HSE06 gives scandium at the plutonium position in PuRuB4 (Cmmm, #65) (1 of 4 replaced) (remark: not the ground state) an electronic density of states near the Fermi level (within about 0.4 eV) of 0.122 states/eV per atom, a spin polarisation in the vicinity of the Fermi level of 10.98 %, a net magnetic moment of the simulation cell (spin only) of 15 μ_B and a maximum local spin moment of 4.368 μ_B.

HSE06 predicts that the ordered Cd0.8Zn0.2S0.2Se0.8(11-20) surface (R3m, #160) (4.2 Å thick film) has a VBM depth below vacuum of 6.38 eV.

LDA gives the InBiS2(010) surface (P21/m, #11) (11.1 Å thick film) a calculated VBM–CBM gap of 0.32 eV.

PET-OMat-S (machine-learned potential) gives a neutral Zn vacancy (8-fold site) in Y4Zn3In (R-3m) (32-atom cell, from the pure elements) a formation energy E_f of 1.52 eV.